Computed values

## an extra P atom in amorphous Ti42Si8N50, relaxed from the largest voids, mean over sites
r²SCAN results
remark: this method missed its lab check; a learned potential made the glass; other atoms move most in some hops; the glass settled further at some sites; single hops understate the barrier to diffusion
smallest single-jump activation barrier: 1.62 eV
E_sol at the TS of the minimum-barrier hop (vs. bulk P): 1.27 eV

## Ti atom inserted into amorphous TiB2, relaxed from the largest voids, mean over sites
r²SCAN results
remark: this method missed its lab check; a learned potential made the glass; the glass settled further at some sites; single hops understate the barrier to diffusion
smallest single-jump activation barrier: 2.92 eV
E_sol at the TS of the minimum-barrier hop (vs. bulk Ti): 1.35 eV

## Y atom inserted into amorphous Ti47N33O20, relaxed from the largest voids, mean over sites
RPBE on r2SCAN geometries results
remark: the same calculation in r2SCAN missed its lab check; a learned potential made the glass; other atoms move most in some hops; single hops understate the barrier to diffusion
smallest single-jump activation barrier: 1.65 eV
E_sol at the TS of the minimum-barrier hop (vs. bulk Y): 0.78 eV

## Zn atom inserted into amorphous NbN, relaxed from the largest voids, mean over sites
r²SCAN results
remark: this method missed its lab check; a learned potential made the glass; other atoms move most in some hops; single hops understate the barrier to diffusion
smallest single-jump activation barrier: 1.64 eV